We ran rev-vdW-DF2//r2SCAN+rVV10 on an inhibitor layer of 1,2,4-triazole (bound by triazole + OH* → C2H2N3* + H2O) on amorphous HfO2 with 6.7 OH per nm² (1.19 nm² cell) (remark: r2SCAN+rVV10 missed its lab check on layers' densities and losses; one patch of a glass that a learned potential made) and found that its incremental reaction energy per molecule from 0 to 0.8 molecules per nm² is -0.36 eV, its incremental reaction energy per molecule from 0.8 to 1.7 molecules per nm² is -0.54 eV, its incremental reaction energy per molecule from 1.7 to 2.5 molecules per nm² is -0.10 eV, its incremental reaction energy per molecule from 2.5 to 3.3 molecules per nm² is -0.26 eV, its incremental reaction energy per molecule from 3.3 to 4.2 molecules per nm² is -0.11 eV and its incremental reaction energy per molecule from 4.2 to 5 molecules per nm² is 0.82 eV.

When an ordered monolayer of the alcohol C4H10O (R-OH → RO* + H*, R = butyl, H* on a surface anion) on bare (101)-oriented anatase TiO₂ substrate is calculated with r2SCAN+rVV10 on rev-vdW-DF2 geometries (remark: not checked against measurements; a small difference, which magnifies errors; at one density or more, protons moved, so the layer isn't quite the equation's product), the reaction energy ΔE_r per molecule inserted into the monolayer (from 2.58 to 3.45 molecules/nm², negative if downhill) is -1.3 eV and the reaction energy ΔE_r per molecule inserted into the monolayer (from 3.45 to 5.17 molecules/nm², negative if downhill) is -1.2 eV.

When an inhibitor layer of 1,3-dimethylimidazol-2-ylidene (bound by IMe + H* → C5H9N2*) on SiOCH, modeled as methylated amorphous SiO₂ with 2.8 Si-CH₃ and 1.4 OH per nm² (lateral cell area: 1.45 nm²) is calculated with HSE06-D3(BJ)//r2SCAN+rVV10 (remark: r2SCAN+rVV10 missed its lab check on layers' densities and losses; one more molecule would fit; one patch of a glass that a learned potential made; the slab may have a lower form; this layer may not form), the incremental reaction energy per molecule from 0 to 0.7 molecules per nm² is -1.59 eV and the incremental reaction energy per molecule from 0.7 to 1.4 molecules per nm² is -0.92 eV.

When an inhibitor layer of iodoethane (bound by EtI + H* → C2H5* + HI) on amorphous Si₃N₄ with 4.3 NH₂ and 4.3 NH per 100 Å² of surface (lateral cell area: 1.16 nm²) is calculated with optB88-vdW//r2SCAN+rVV10 (remark: r2SCAN+rVV10 missed its lab check on layers' densities and losses; one patch of a glass that a learned potential made; the full layer is unfavourable at 200 °C and 100 Pa; the slab has a lower form; this layer may not form), the incremental reaction energy per molecule from 4.3 to 5.2 molecules per nm² is 0.40 eV and the incremental reaction energy per molecule from 5.2 to 6 molecules per nm² is 0.70 eV.